## Co2Si2Zr (I4/mmm), hafnium atom occupying a zirconium lattice site, 1 out of 5
PET-OMat-S (machine-learned potential) results
substitution energy: 0.24 eV

## CdI2-type nickel dioxide, cobalt atom occupying a nickel lattice site, doped at 1 in 9, biaxially strained by -0.5% in the (0001) plane
PBE+D3(BJ) results
substitution energy: -0.48 eV

## 2H-molybdenum diselenide, bismuth atom occupying a molybdenum lattice site, 1 out of 8
r2SCAN+rVV10 results
remark: doubtful: it includes the strain energy of another functional's geometry
substitution energy: 5.37 eV

## MgO8W2Zn (P2), chlorine atom occupying an oxygen lattice site (site 2 of 4), 1 out of 16
GGA-PBEsol results
remark: doubtful: it includes the strain energy of another functional's geometry
substitution energy: 3.93 eV

## Y3InN4 (I4/mmm), Pb substituting for In, 1 in 4
r²SCAN results
substitution energy: 1.56 eV

## Sc5InN6 (Cmmm), S substituting for N (site 3 of 4), 1 in 12
WC results
remark: doubtful: it includes the strain energy of another functional's geometry
substitution energy: 1.52 eV

## AlAsB2P2 (Imm2), tin atom occupying an aluminum lattice site, 1 out of 5
GGA-PBEsol results
substitution energy: 1.97 eV

## Ge3Si (P3m1), Sn substituting for Ge (site 5 of 9), 1 in 27
PET-MAD-S 1.6 (machine-learned potential) results
substitution energy: 0.36 eV

## sinoite (disilicon dinitride oxide), antimony atom occupying a silicon lattice site, 1 out of 12
GGA-PBE results
remark: doubtful: it includes the strain energy of another functional's geometry
substitution energy: 6.65 eV

## L12 LaTl3 (Pm-3m), Hg substituting for Tl, 1 in 24
MACE-MPA-0 (machine-learned potential) results
substitution energy: 0.03 eV

## CrMn2O6, Fe substituting for Cr in a sheet, 1 in 4
GGA-PBE results
substitution energy: 2.06 eV

## Ga5AlAs4Sb2 (P1), Ge substituting for Ga (site 3 of 5), 1 in 10
r2SCAN+rVV10 results
remark: doubtful: it includes the strain energy of another functional's geometry
substitution energy: 1.19 eV

## CoNi3Si8 (Cmmm), Au substituting for Ni (site 1 of 2), 1 in 6
r²SCAN results
remark: doubtful: it includes the strain energy of another functional's geometry
substitution energy: 2.81 eV

## hexagonal Ni3Sn, lead atom occupying a tin lattice site, 1 out of 6
revTPSS results
remark: doubtful: it includes the strain energy of another functional's geometry
substitution energy: 1.49 eV

## ordered W0.8Mo0.2Si2 (Fmmm), titanium atom occupying a tungsten lattice site (site 1 of 2), 1 out of 12
PET-OMat-S (machine-learned potential) results
substitution energy: -0.36 eV

## CdPSbSn (R3m), selenium atom occupying a phosphorus lattice site, 1 out of 7
GGA-PBE results
remark: doubtful
substitution energy: -0.93 eV